{"compound": "monoclinic RaCoN3 (010)", "space_group": "#12", "system": "slab thickness = 4.5 Å", "method": "PBEsol", "electron affinity [eV]": 2.37}
{"compound": "ScBi3Se6", "space_group": "P21/m", "system": "(010) surface, 8.0 Å film", "method": "HSE06", "electron affinity [eV]": 4.19}